First-principles data

Task: estimate the DFT-r2SCAN result for the (001) surface of CaLa2Fe3Ru3Si6 (space group I-4m2).
Answer: surface energy γ 1.32 J/m^2

Task: estimate the DFT-r2SCAN result for TaMo<sub>2</sub>N<sub>5</sub> (space group Pca2<sub>1</sub>, no. 29).
Answer: formation energy -0.63 eV/atom

Q: What does DFT-r2SCAN give for La6O8(O2) (space group C2/m)?
A: The volume is 17.4 A^3/atom.

Q: What does r²SCAN+rVV10 give for PdCu<sub>2</sub>Bi (space group Pmmn, no. 59)?
A: The magnetic moment is 0.00 Bohr magnetons per atom.

Q: What does DFT-r2SCAN give for Zn<sub>4</sub>CO (space group P1, no. 1)?
A: The volume is 13.7 A^3/atom.

Q: What does the RPA on the volume (on r²SCAN's orbitals) give for chalcopyrite MgSnP<sub>2</sub>?
A: The RPA atomic volume is 24.54 A^3/atom.

Q: What does DFT-r2SCAN give for WFe<sub>3</sub>C (space group P4/mmm, no. 123)?
A: The volume is 11.5 A^3/atom.

Task: estimate the DFT-r2SCAN result for dicobalt silicide (space group I4/mcm, no. 140).
Answer: density 7.36 g/cm³, energy relative to competing phases 162 meV per atom, atomization energy per atom 4.86 eV/atom and D(E<sub>F</sub>) 0.28 per eV per atom
Measurements on Co2Si (orthorhombic, Pnma) find a density of 7.43 g/cm³.

Task: estimate the DFT-HSE06 result for rock-salt MgSe (space group Fm-3m).
Answer: calculated smallest direct band-gap energy E<sub>g</sub>,dir 3.52 eV and calculated E<sub>gap</sub> with SO coupling 2.51 eV
As measured, MgSe (zinc blende, F-43m) has a band gap of 4.05 eV (300 K).

Q: What does the learned potential PET-MAD, at its own relaxed structure and not DFT's give for AgBaZnO<sub>3</sub> (space group P-1, no. 2)?
A: The volume after relaxation with a machine learning potential is 17.33 A^3/atom, the MLIP formation energy (MLIP-relaxed structures) is -1.540 eV/atom and the machine-learned force field energy above the hull of competing phases at MLFF-optimised geometries is 106 meV per atom.

Q: What does DFT-r2SCAN give for In<sub>4</sub>Os<sub>3</sub>TcO<sub>14</sub> (space group R-3m, no. 166)?
A: The volume is 11.5 A^3/atom.

Task: estimate the r²SCAN+U result for CuCrTiO<sub>4</sub> (space group P2/m, no. 10).
Answer: highest magnetic moment on any atom 2.42 Bohr magnetons, magnetisation μ<sub>0M</sub> 0.00 T and magnetic energy difference ΔE = E<sub>other</sub> − E<sub>FM</sub> (lowest-energy other order) -6 meV per magnetic atom